Simulation summary

- calcium thallium bromide CaTl2Br4 (space group C2/m): GAM (remark: doubtful: it includes the strain energy of another functional's geometry) ΔH_f -1.43 eV atom⁻¹
- tantalum cobalt boride TaCo2B4 (space group Immm): BEEF-vdW (remark: doubtful: it includes the strain energy of another functional's geometry) ΔH_f -0.50 eV atom⁻¹
- Ti-Ta compound TiTa (space group P4/nmm): r²SCAN+SOC ΔH_f 0.08 eV atom⁻¹
- Ge2NSc2Ti2 (space group I4/mmm): HSE06 (remark: doubtful: it includes the strain energy of another functional's geometry) ΔH_f -1.16 eV atom⁻¹
- VNi12Sb3 (space group P4/mmm): r²SCAN+rVV10 ΔH_f -0.13 eV atom⁻¹
- Al3Ga5SSe7 (space group P3m1): rVV10 ΔH_f -0.64 eV atom⁻¹
- Ga2Li2SSe3 (space group C2): HSE06 ΔH_f -1.07 eV atom⁻¹
- CuLi5S8Sb2 (space group P1): PBEsol ΔH_f -0.75 eV atom⁻¹